Simulation summary

Measurements on CdAl2S4 (Fd-3m) find a density of 3.65 g/cm³ (spinel, phase made at high pressure). At the DFT-r2SCAN level, spinel CdAl2S4 (Fd-3m) shows a density of 3.58 g/cm³ and a cohesive energy of 4.01 eV/atom.
According to r2SCAN+rVV10, KCo₂ScO₄ (P-3m1, trigonal) has a density of 4.44 g/cm³, an energy above competing phases of 75 meV/atom and a cohesive energy of 5.40 eV/atom.
According to r2SCAN+rVV10, CsAg₂BaTe₄ (I4mm, tetragonal) (NM calculation) has a shear modulus of 15 GPa and a Young's modulus of 39 GPa.
When LiBr (NaCl type, Fm-3m) is measured, the formation enthalpy is -83.9 kcal/mol (298 K). At the DFT-r2SCAN level, lithium bromide (P6₃/mmc, hexagonal) shows an energy of formation of -1.73 eV per atom.
At the r2SCAN+U level, NaCuNiF6 (P21) shows a volume of 11.8 Å³ per atom.
At the DFT-r2SCAN level, LuB₂C₂ (Pbam, orthorhombic) (NM calculation) shows a density of 7.38 g/cm³, a cohesive energy of 6.90 eV/atom and a states at Fermi level of 0.16 per eV per atom.
According to DFT-r2SCAN, SrIrP (P2₁3, cubic) has a density of 8.09 g/cm³, an energy above competing phases of -147 meV/atom, a cohesive energy of 5.23 eV/atom and a states at Fermi level of 0.21 per eV per atom.
According to DFT-r2SCAN, Li₃CuF₆ (P2₁/c, monoclinic) has a density of 3.50 g/cm³, an energy above competing phases of 9 meV/atom and a cohesive energy of 3.98 eV/atom.
According to r2SCAN linear response, Monte Carlo, NaPbFe₂O₆ (Fm-3m, cubic) (transition: Curie) has a Curie temperature by linear response of 657 K.
When LiMn2O4 (spinel, Fd-3m) is measured, the density is 4.2 g/cm³. According to r2SCAN+U, lithium manganese oxide (C2/m, monoclinic) has a density of 4.56 g/cm³.
According to DFT-HSE06, LiMnP (Pnma) has an energy of formation of -0.74 eV per atom.
According to r2SCAN+rVV10, Cs₃SbBr₆ (Fm-3m, cubic) has a theoretical band gap of 3.12 eV.
Measurements on VO2 (P21/c) find a Curie-Weiss temperature of -720 K. At the r2SCAN+U+rVV10 fit to orders level, monoclinic vanadium dioxide (P2₁/c, monoclinic) shows a magnon bandwidth by the fit to orders of 103 meV, a Curie-Weiss temperature by the fit to orders of 107 K and a spin-wave stiffness by the fit to orders of 100 meV Å².
According to r2SCAN+rVV10, NaSrI₃ (P3m1, trigonal) (NM calculation) has a theoretical least direct gap of 3.62 eV.
According to r2SCAN+U, Li6Mn3Sn5O16 (P1) has a volume of 11.0 Å³ per atom.
At the DFT-PBEsol level, europium arsenate (Cmcm, orthorhombic) shows a PBEsol gap of the bands other than f, at the valence in the Hubbard-I limit of 3.8 eV.